1. ordered Bi2Te1.5Se1.5, neutral Te on the Se site (3-fold site) in a sheet, supercell size: 20 atoms: DFT-HSE06 (remark: doubtful) electron affinity χ 4.65 eV
2. chalcopyrite MgSiN2 (I-42d), (110) face, 8.2 Å thick: DFT-PBEsol surface energy 2.22 J/m^2